compound; space group; system; method; remark; WF [eV]
La3Bi7; -; slab cut parallel to the (010) plane, about 13 Å thick; rev-vdW-DF2; doubtful; 3.67
(1 1 0) CaScHf2N4 surface; Imma; 6.9 Å film; LDA; -; 2.33